Computed values

Crystal, Space group, System, Functional, Remark, Result
Sn6Nb6Ca, P6/mmm, "In substituting for Sn (site 1 of 3), sublattice concentration 1/12", r2SCAN meta-GGA, -, average DOS within approximately ±0.4 eV of the Fermi level 0.533 states/eV per atom
Al3CuNi2, P21/m, "neutral Al-on-Ni antisite defect (site 1 of 2), supercell size: 24 atoms", HISS, -, average DOS within approximately ±0.4 eV of the Fermi level 0.173 states/eV per atom
Ta3In2Se6, R32, -, vdW-DF3-opt1, -, average DOS within approximately ±0.4 eV of the Fermi level 0.332 states/eV per atom
Pd2PtRu3Si3, Pm, "neutral Si-on-Pd antisite defect (3-fold site), supercell size: 36 atoms", r2SCAN meta-GGA, "doubtful: the cell, or its vacuum, may be too small for this result", average DOS within approximately ±0.4 eV of the Fermi level 0.597 states/eV per atom
Ni6MnCr, P4/mmm, -, GGA-PBEsol, -, average DOS within approximately ±0.4 eV of the Fermi level 1.133 states/eV per atom; DOS spin polarization near E_F 41.37 %; maximum local spin moment 3.204 μ_B
Pt3IrCa2Si4, P-4m2, "neutral vacant Si site (site 2 of 3), supercell size: 30 atoms", r2SCAN meta-GGA, -, average DOS within approximately ±0.4 eV of the Fermi level 0.385 states/eV per atom
Sc6As5Se, C2/m, -, SOGGA, -, average DOS within approximately ±0.4 eV of the Fermi level 0.204 states/eV per atom
SnPd8Pt2, C2/m, -, r2SCAN-L, -, average DOS within approximately ±0.4 eV of the Fermi level 1.167 states/eV per atom
Cu5Al4, I4/mmm, "Ni substituting for Cu (next to 4 Al and 8 Cu), 1 in 15", BEEF-vdW, -, average DOS within approximately ±0.4 eV of the Fermi level 0.281 states/eV per atom
rock-salt CrN, Fm-3m, "F substituting for N, 1 in 16", GGA-PBEsol, not the ground state, average DOS within approximately ±0.4 eV of the Fermi level 0.831 states/eV per atom; DOS spin polarization near E_F 44.49 %
Ni3IrY2As4, P-4m2, -, LAK, -, average DOS within approximately ±0.4 eV of the Fermi level 0.462 states/eV per atom
D019 SnTi3, P63/mmc, "Na substituting for Sn, sublattice concentration 1/6", vdW-DF-C09, -, average DOS within approximately ±0.4 eV of the Fermi level 1.214 states/eV per atom